HfRuI2Br4 in C2/m
functional: TM
remark: doubtful: it includes the strain energy of another functional's geometry
mixing energy relative to HfRuI6 and HfRuBr6 in the P-31m structure: 3.421 meV per atom

HfRuI4Br2 in C2/m
functional: r2SCAN+D3(BJ)
remark: doubtful: the cell and its end members may not have kept one structure
mixing energy relative to HfRuI6 and HfRuBr6 in the P-31m structure: 0.471 meV per atom